Crystal  Symmetry  Functional  Result
Sc₂TiNi₉  P4/mmm, #123  r2SCAN  interband ε2 (0.5 eV) 17; interband ε2 (0.75 eV) 17; interband ε2 (1 eV) 25; interband ε2 (1.25 eV) 27; interband ε2 (1.5 eV) 40; interband ε2 (2 eV) 46
TiTa₃In₂C₂  P3m1, #156  r2SCAN  interband ε2 (0.5 eV) 50; interband ε2 (0.75 eV) 33; interband ε2 (1 eV) 25; interband ε2 (1.25 eV) 27; interband ε2 (1.5 eV) 22; interband ε2 (2 eV) 16
Mg₂NiSn  P6₃/mmc, #194  r2SCAN  interband ε2 (0.5 eV) 13; interband ε2 (0.75 eV) 7.7; interband ε2 (1 eV) 11; interband ε2 (1.25 eV) 23; interband ε2 (1.5 eV) 26; interband ε2 (2 eV) 25
Y4Cu3Zn  Pmmm  r2SCAN  interband ε2 (0.5 eV) 62; interband ε2 (0.75 eV) 45; interband ε2 (1 eV) 33; interband ε2 (1.25 eV) 15; interband ε2 (1.5 eV) 9.2; interband ε2 (2 eV) 8.4
SrPtZnAl  R3m, #160  r2SCAN  interband ε2 (3 eV) 2.6; interband ε2 (5 eV) 4.7
Y₂NiIrGa₄  Amm2, #38  r2SCAN  interband ε2 (0.5 eV) 58; interband ε2 (0.75 eV) 29; interband ε2 (1 eV) 25; interband ε2 (1.25 eV) 21; interband ε2 (1.5 eV) 24; interband ε2 (2 eV) 21
TaMoIr2  P4/mmm  r2SCAN  interband ε2 (3 eV) 26; interband ε2 (5 eV) 15
Ca₂MgCu₄Ge₃  P4̄m2, #115  r2SCAN  interband ε2 (0.5 eV) 69; interband ε2 (0.75 eV) 33; interband ε2 (1 eV) 21; interband ε2 (1.25 eV) 20; interband ε2 (1.5 eV) 14; interband ε2 (2 eV) 8.9
Ca₃CuIn₃Sn₂  P6̄2m, #189  r2SCAN  interband ε2 (3 eV) 14; interband ε2 (5 eV) 4.7
Y4BiTeSe2  P2/m  r2SCAN+rVV10  interband ε2 (0.5 eV) 45; interband ε2 (0.75 eV) 20; interband ε2 (1 eV) 7.8; interband ε2 (1.25 eV) 17; interband ε2 (1.5 eV) 12; interband ε2 (2 eV) 6.8
U₃Fe₂Ge₇  Cmmm, #65  r2SCAN  interband ε2 (3 eV) 15; interband ε2 (5 eV) 13
La₄PTe₃  I4/mmm, #139  r2SCAN+rVV10  interband ε2 (0.5 eV) 31; interband ε2 (0.75 eV) 5.9; interband ε2 (1 eV) 2.3; interband ε2 (1.25 eV) 1.4; interband ε2 (1.5 eV) 1.5; interband ε2 (2 eV) 2.5
Zr₃GaCN  P3̄m1, #164  r2SCAN  interband ε2 (3 eV) 11; interband ε2 (5 eV) 7.9
Mg₅Zr  C2/m, #12  r2SCAN  interband ε2 (0.5 eV) 98; interband ε2 (0.75 eV) 55; interband ε2 (1 eV) 45; interband ε2 (1.25 eV) 35; interband ε2 (1.5 eV) 32; interband ε2 (2 eV) 23
Ni12CuB5  Immm  r2SCAN  interband ε2 (3 eV) 10; interband ε2 (5 eV) 6.7
Ca₃Au₂Sn₄  C2/m, #12  r2SCAN  interband ε2 (0.5 eV) 54; interband ε2 (0.75 eV) 27; interband ε2 (1 eV) 22; interband ε2 (1.25 eV) 22; interband ε2 (1.5 eV) 27; interband ε2 (2 eV) 26
Hf₂PdCu₃Al₂  P3m1, #156  r2SCAN  interband ε2 (3 eV) 15; interband ε2 (5 eV) 9.9
TiW2Ru5B2  P4/mbm  r2SCAN  interband ε2 (3 eV) 32; interband ε2 (5 eV) 17
AgZnAl  Imm2  r2SCAN  interband ε2 (0.5 eV) 48; interband ε2 (0.75 eV) 55; interband ε2 (1 eV) 62; interband ε2 (1.25 eV) 46; interband ε2 (1.5 eV) 29; interband ε2 (2 eV) 20
PtAu₂Al₆  Immm, #71  r2SCAN  interband ε2 (3 eV) 4.3; interband ε2 (5 eV) 7.4
TaW₂MnB₄  Pmm2, #25  r2SCAN  interband ε2 (0.5 eV) 62; interband ε2 (0.75 eV) 35; interband ε2 (1 eV) 36; interband ε2 (1.25 eV) 36; interband ε2 (1.5 eV) 29; interband ε2 (2 eV) 21
Sc₂NiSi  P2₁/m, #11  r2SCAN  interband ε2 (3 eV) 10; interband ε2 (5 eV) 7.9
Ca₂Cu₃InGa₄  P4̄m2, #115  r2SCAN  interband ε2 (3 eV) 9.1; interband ε2 (5 eV) 5.6
HfMnAl₅  P4/mmm, #123  r2SCAN  interband ε2 (0.5 eV) 56; interband ε2 (0.75 eV) 50; interband ε2 (1 eV) 40; interband ε2 (1.25 eV) 41; interband ε2 (1.5 eV) 32; interband ε2 (2 eV) 24